Computed values

| Formula | Symmetry | Case | Functional | Remark | Result | observed |
|---|---|---|---|---|---|---|
| cubic BAs | - | (111) biaxial strain, ε = +1.2% | GFN1-xTB (tight binding) | - | directionally averaged hole effective mass (harmonic mean) 0.203 m0; strain energy per atom 4.542 meV per atom; half-trace of the in-plane stress tensor (compression negative) 4.518 GPa | - |
| In1 P1 | - | -1.5% strain applied along the [001] axis | SCAN | - | directionally averaged hole effective mass (harmonic mean) 0.156 m0; strain energy per atom 1.401 meV per atom; σ_uniaxial (tensile > 0) -0.947 GPa | unstrained In1 P1 (F-43m): hole mass = 0.64 m_e (density-of-states) |
| trigonal Be1 S2 Zn1 | P3m1 | - | DFT (r2SCAN) | - | directionally averaged hole effective mass (harmonic mean) 0.576 m0 | - |
| tetragonal ordered AlAs₀.₅Sb₀.₅ | P4̄m2 | under biaxial strain of +1.5% in the (001) plane, other dimensions fixed | DFT (r2SCAN) | - | directionally averaged hole effective mass (harmonic mean) 0.212 m0; strain energy per atom 5.089 meV per atom; half-trace of the in-plane stress tensor (compression negative) 2.058 GPa | - |
| cubic B1 N1 | F4̄3m | - | mBJ | - | directionally averaged hole effective mass (harmonic mean) 0.557 m0 | - |
| tetragonal B1 In1 N2 | I4̄2d | - | rev-vdW-DF2 | doubtful | directionally averaged hole effective mass (harmonic mean) 0.893 m0 | - |
| cubic Br6 Cs2 Na1 Y1 | Fm3̄m | using the Cs₂NaYCl₆ cell parameters | DFT (r2SCAN) | doubtful | directionally averaged hole effective mass (harmonic mean) 1.093 m0 | - |
| tetragonal Al2 As2 In1 P1 | I4̄m2 | - | DFT (LDA) | - | directionally averaged hole effective mass (harmonic mean) 0.196 m0 | - |
| MgZn2O3 | I4/mmm | -2.25% uniaxial strain along [001], other dimensions held | MS2 | doubtful | directionally averaged hole effective mass (harmonic mean) 1.075 m0 | - |
| rhombohedral Rb1 Te2 Y1 | R3̄m | - | DFT (r2SCAN) | - | directionally averaged hole effective mass (harmonic mean) 0.358 m0 | - |
| antifluorite Li₂Te | - | +1.2% strain applied along the [111] axis | vdW-DF | - | directionally averaged hole effective mass (harmonic mean) 0.537 m0; strain energy per atom 0.777 meV per atom; σ_uniaxial (tensile > 0) 0.527 GPa | - |
| cubic Li2 Se1 | Fm3̄m | using the Li₂S cell parameters | DFT (LDA) | - | directionally averaged hole effective mass (harmonic mean) 0.507 m0 | - |
| tetragonal BaO2 | I4/mmm | at 2.5 GPa | DFT (LDA) | - | directionally averaged hole effective mass (harmonic mean) 2.869 m0 | - |
| cubic O3 Se1 Sr4 | Pm3̄m | - | DFT-PBEsol | - | directionally averaged hole effective mass (harmonic mean) 0.634 m0; VRH shear modulus G 45.82 GPa; Hill Young's modulus EH 112.3 GPa; highest zone-center phonon frequency of the computed cell 288.7 1/cm; isotropic Poisson ratio (VRH) 0.226; longitudinal acoustic velocity (polycrystalline average) 5.222 km/s | - |
| tetragonal ordered ZnS₀.₅Te₀.₅ | P4̄m2 | (001) biaxial strain, ε = +2.4% | DFT-PBEsol | - | directionally averaged hole effective mass (harmonic mean) 0.231 m0; VRH shear modulus G 27.18 GPa; Hill Young's modulus EH 70.34 GPa; elastic stiffness c11 100.5 GPa; elastic stiffness c12 27.38 GPa | - |
| Al4P3As | P-4m2 | - | DFT-PBEsol | - | directionally averaged hole effective mass (harmonic mean) 0.317 m0; VRH shear modulus G 44.20 GPa; Hill Young's modulus EH 112.6 GPa; elastic stiffness c11 151.4 GPa; elastic stiffness c12 35.34 GPa | - |
| Li3Sb | Fm-3m | +1.6% biaxial strain in the (001) plane, other dimensions held | DFT-PBEsol | - | directionally averaged hole effective mass (harmonic mean) 0.281 m0; strain energy per atom 2.113 meV per atom; half-trace of the in-plane stress tensor (compression negative) 1.158 GPa | - |
| antiperovskite K₃BrO | - | - | DFT-PBEsol | - | directionally averaged hole effective mass (harmonic mean) 1.166 m0 | - |
| rhombohedral As2 B1 Ga1 | R3m | -1.5% strain applied along the [0001] axis | DFT-PBEsol | doubtful: the gap is so narrow that the bands may be inverted | directionally averaged hole effective mass (harmonic mean) 0.141 m0 | - |
| ScInN2 | R-3m | - | DFT (LDA) | - | directionally averaged hole effective mass (harmonic mean) 0.398 m0; VRH shear modulus G 117.2 GPa; Hill Young's modulus EH 296.7 GPa; elastic stiffness c11 413.0 GPa; elastic stiffness c12 124.5 GPa | - |
| cubic antiperovskite Ca₃NBi | - | - | r2SCAN+rVV10 | - | directionally averaged hole effective mass (harmonic mean) 0.162 m0 | - |
| zinc-blende ZnS | F4̄3m | -1.5% strain applied along the [001] axis | TASK | - | directionally averaged hole effective mass (harmonic mean) 0.506 m0 | unstrained ZnS (zincblende, F-43m): hole mass = 0.59 m_e (300 K) |
| O1 Zn1 | - | (0001) biaxial strain, ε = +1.5% | DFT (LDA) | - | directionally averaged hole effective mass (harmonic mean) 0.499 m0; strain energy per atom 3.413 meV per atom; half-trace of the in-plane stress tensor (compression negative) 3.229 GPa | unstrained O1 Zn1 (wurtzite, P63mc): hole mass = 0.59 m_e (single value) |
| antifluorite Na₂O | - | at 15 GPa | DFT-PBEsol | doubtful | directionally averaged hole effective mass (harmonic mean) 5.782 m0 | - |